Computed values

We ran r2SCAN on Li2BeSiO4 (C2221) and found that its elastic modulus c<sub>11</sub> is 196 GPa, its elastic modulus c<sub>12</sub> is 48.0 GPa, its elastic modulus c<sub>13</sub> is 82.4 GPa, its elastic modulus c<sub>22</sub> is 202 GPa, its elastic modulus c<sub>23</sub> is 87.8 GPa and its elastic modulus c<sub>33</sub> is 214 GPa.
We ran HSE06 + SOC on α-NaFeO2-type SrHfN<sub>2</sub> and found that its a-axis electrical conductivity per relaxation time σ/τ of the undoped material at 600 K is 0.00011 ×10¹⁸ per Ω m s, its a-axis electrical conductivity per relaxation time σ/τ of the undoped material at 900 K is 0.0083 ×10¹⁸ per Ω m s, its intrinsic c-axis conductivity per unit relaxation time (σ<sub>c</sub>/τ) at T = 600 K is 8.5e-05 ×10¹⁸ per Ω m s and its intrinsic c-axis conductivity per unit relaxation time (σ<sub>c</sub>/τ) at T = 900 K is 0.0067 ×10¹⁸ per Ω m s.
When holes in MgAuO<sub>2</sub> (No. 65) is calculated with HSE06 + SOC, the peak τ-scaled power factor σS²/τ at 300 K is 3.4 ×10¹⁰ W/(m K² s), the peak τ-scaled power factor σS²/τ at 600 K is 9.5 ×10¹⁰ W/(m K² s) and the peak τ-scaled power factor σS²/τ at 900 K is 18 ×10¹⁰ W/(m K² s).
We ran r2SCAN+rVV10 on Sr<sub>2</sub>BiGaSe<sub>5</sub> (No. 36) and found that its energy of the nonpolar reference structure relative to the polar phase is 149 meV/atom.
We ran r2SCAN and r2SCAN+rVV10 on W<sub>3</sub>Se<sub>2</sub>S<sub>4</sub> (No. 156) (remark: signs depend on the cell's orientation) and found that its r33 Pockels coefficient is 0.65 pm/V, its r51 Pockels coefficient is -0.20 pm/V, its r22 Pockels coefficient is 0.10 pm/V and its r13 Pockels coefficient is -0.07 pm/V.
We ran r2SCAN+rVV10 on HfP<sub>2</sub>S<sub>6</sub> (No. 146) (at 300 K) and found that its 50% quantile of the κ<sub>L</sub>-weighted phonon frequency distribution for a 100 nm grain size is 50 cm^-1 and its 90% quantile of the κ<sub>L</sub>-weighted phonon frequency distribution for a 100 nm grain size is 85 cm^-1.
When Sc<sub>5</sub>Bi<sub>4</sub>Te (No. 87) is calculated with PBEsol + SOC, the ω<sub>p</sub> (E ∥ a) is 3.1 eV and the plasma energy along the c axis is 3.1 eV.
We ran r2SCAN on Ba5(BO3)3(CN) (C2221) (remark: signs depend on the cell's orientation) and found that its optical-phonon contribution to the Pockels tensor element r<sub>63</sub> is 0.71 pm/V, its optical-phonon contribution to the Pockels tensor element r<sub>52</sub> is 0.40 pm/V and its optical-phonon contribution to the Pockels tensor element r<sub>41</sub> is 0.23 pm/V.